Formula  Symmetry  Method  Result
Ra2PtCmO6  Fm-3m  DFT-r2SCAN  magnetic moment on the platinum atom -0.19 μ_B; μ_Cm 6.04 μ_B; magnetic moment on the oxygen atom -0.06 μ_B
Cr5C2  C2/c, no. 15  DFT-r2SCAN  plasma energy 2.58 eV; rms band velocity at the Fermi level 1.99 ×10⁵ m/s; ρ·λ 15.7 ×10⁻¹⁶ Ω m²; lowest plasma frequency ω_p 2.20 eV; highest plasma frequency ω_p in any direction 2.89 eV; ρλ product along the best axis 12.6 ×10⁻¹⁶ Ω m²
V4MoIr5  P4/mmm, no. 123  DFT-r2SCAN  R(450 nm) 64 %; R(550 nm) 61 %; R(633 nm) 60 %; R(650 nm) 60 %
TaPd3Au2  Cmmm  DFT-r2SCAN  R(450 nm) 59 %; R(550 nm) 53 %; R(633 nm) 56 %; R(650 nm) 57 %
Mg4NiZn  I4/mcm, no. 140  DFT-r2SCAN  R(450 nm) 74 %; R(550 nm) 72 %; R(633 nm) 72 %; R(650 nm) 74 %
Ti4Co2Pt3  P-3m1, no. 164  DFT-r2SCAN  cell volume per atom 14.8 Å³ per atom
K2(N3)Cl  P4/mbm, no. 127  DFT-r2SCAN  electron DOS effective mass 0.97 m0; CB effective density of states at 300 K 2.4e+19 cm^-3; splitting between the lowest and second-lowest conduction bands 0.33 eV; hole effective mass 1.9 m0; DOS effective mass m*_DOS (holes) 3.7 m0; valence band effective density of states N_v at 300 K 1.8e+20 cm^-3
Ni3Cu3Zn2B  P-62m  DFT-r2SCAN  absorption cross section per particle volume (C_abs/V) for a small sphere immersed in water, 400 to 700 nm 16 μm²/μm³; absorption cross section per particle volume (C_abs/V) for a small sphere immersed in water, 700 to 1350 nm 6.8 μm²/μm³